Simulation summary

chalcopyrite BeSiAs2 / HSE06 / lattice thermal conductivity along the a axis at 300 K from the Boltzmann transport equation with HSE06 137.84 W/mK / b-axis lattice thermal conductivity at 300 K (HSE06, phonon BTE) 137.84 W/mK / lattice thermal conductivity along the c axis at 300 K (BTE, HSE06) 141.69 W/mK / MFP below which phonons contribute 50% of κ_lat at 300 K (HSE06, BTE) 441.1 nm / isotopically pure mean κ_L at 300 K (HSE06, BTE) 140.55 W/mK / four-phonon scattering rate normalized to the total rate for heat-carrying phonons at 300 K (BTE at the HSE06 level) 14.0 %
ZnNiF5 in C2/c / r2SCAN+U / maximum atomic magnetic moment μ_max 0.97 μB / magnetic polarization J 0.00 T / energy change from FM to the most stable non-FM ordering -24 meV per magnetic atom
SnV6O12 in P-1 / r2SCAN+U / volume per atom 10.2 Å³/atom
PbSi3Te4 in Pm-3m / r2SCAN+rVV10 / bulk modulus 52 GPa
Mg2Ni2Sn in P4/mbm / r2SCAN / formation energy from the elements -0.14 eV/atom
Y4ThN4 in I4/m / r2SCAN / modulus of elasticity in shear 81 GPa / E 201 GPa
Nd3ZnO in Cmcm / r2SCAN / formation energy from the elements -1.35 eV/atom
K2CO3 in P63/mmc / DD-r2SCANH / calculated bandgap energy 8.10 eV
BeIn2S4 in I-42m / r2SCAN+rVV10 / net magnetization 0.00 μB/atom
Zn2SiTe4 in I-42m / vdW-DF3-opt2 / density 5.29 g cm⁻³ / energy above the convex hull of competing phases 14 meV/atom
scheelite-type SrMoO4 / r2SCAN / electronic part of the relative permittivity (ε_el) 3.46 / minimum optical phonon frequency at q = 0 96 cm-1 / top of the phonon spectrum at Γ with the LO–TO correction applied 917 cm-1
Ca4ZnO5 in I4 / HSE06 / calculated bandgap energy 4.87 eV
Ca2Ni2Cu in Immm / r2SCAN, for the best-conducting or the mean polarisation / energy of the first plasmon for the polarisation of highest conductivity or averaged over polarisations 7.62 eV
Zn2VO4 in Imma / Meep, on r2SCAN with the gap of HSE06 / wire-grid polarizer extinction ratio at 365 nm 1.3 dB / transmittance of the wire-grid polariser at a wavelength of 365 nm 93 %
ZnAl2Si in P4/mmm, (212) slab / r2SCAN+rVV10 / vacuum work function 4.19 eV
Nb2Te in P4/nmm / r2SCAN+D4 / density 7.96 g cm⁻³ / energy above the convex hull of competing phases 5 meV/atom / total density of states (TDOS) at E_F 0.75 per eV per atom
Ti2Si2O7 in C2/m / r2SCAN+rVV10, with HSE06's ε∞ / static relative permittivity 9.2
LaBiO4 in C2/c / r2SCAN / density 7.67 g cm⁻³ / energy above the convex hull of competing phases 18 meV/atom / E_coh 5.09 eV/atom
V6Mo5Ir in Immm, (100) slab / r2SCAN / vacuum work function 4.64 eV
Lu3AlO6 in R-3 / G0W0@r2SCAN / hole Fermi-surface complexity factor from one-shot GW 4.6 / m_h* (G0W0, lightest direction) 2.41 m_0 / one-shot GW effective mass of holes in the heaviest direction 2.86 m_0 / assured Fermi surface complexity factor for holes from G0W0 4.6 / assured hole density-of-states effective mass (G0W0) 6.37 m_0
Tb5Tl3 in I4/mcm, (112) slab / r2SCAN / surface formation energy 1.07 J/m2
ordered Mg0.25Hg0.25Zn0.5S in I-42m / Boltzmann equation in the hybrid HSE06 / off-diagonal share of the lattice thermal conductivity at 300 K in an HSE06 BTE calculation 2.43 % / anisotropy factor κ_lat(max)/κ_lat(min) at T = 300 K from the BTE with the HSE06 hybrid functional 1.17 / lowest principal lattice thermal conductivity κ_lat at T = 300 K with the HSE06 hybrid functional 4.38 W/mK / average phonon broadening relative to mode frequency at 300 K from the BTE with the HSE06 hybrid functional 1.67 % / average κ_L at 300 K (HSE06, BTE) 4.88 W/mK
MgIn2F8 in C2/m / the Bethe-Salpeter equation for an X-ray absorption spectrum (on r2SCAN's bands) / BSE absorption cross-section at the first F K-edge peak 1.01 Mb
YAuIn in P-62m / the Boltzmann equation for a metal (r2SCAN, scaled by Ziman's formula, with PBEsol's spin-orbit correction) / phonon-limited resistivity at 77 K from the Ziman formula (r2SCAN, including any spin-orbit correction) 8.92 μΩ cm
NaHgCl3 in Pnma / r2SCAN+rVV10 / volume per atom 25.9 Å³/atom
face-centered cubic Rh, (110) slab / r2SCAN / surface formation energy 2.66 J/m2
Pd7Sb in Fm-3m / r2SCAN / volume per atom 15.5 Å³/atom
Ti3Mo in Cmcm / r2SCAN, for the best-conducting or the mean polarisation (remark: above a zero of ε1 at 2.29 eV that is too damped to count) / energy of the first plasmon for the polarisation of highest conductivity or averaged over polarisations 10.35 eV
RbSrNb2O6 in P4/mmm / r2SCAN+rVV10 / bulk modulus 197 GPa
CuGa3P2Se2 in P-4m2 / an optimally tuned hybrid (PBE-based) / tuned fraction of short-range exact exchange 26.9 % / spread Ω of the Wannier function used in the optimal tuning 0.67 Å²
CsZnScTe3 in Cmcm / ensemble Monte Carlo (on r2SCAN's valleys corrected by HSE06) (remark: with couplings borrowed from higher states) / Monte Carlo electron mobility along the field 63 cm² V⁻¹ s⁻¹ / average electron energy at 100 kV/cm 0.072 eV / average electron velocity over the first 50 nm at 100 kV/cm 0.56 10⁷ cm/s / electron drift velocity v_d at E = 100 kV/cm 0.58 10⁷ cm/s
Ca2CeO4 in Pbam, (111) slab / r2SCAN / surface formation energy 0.97 J/m2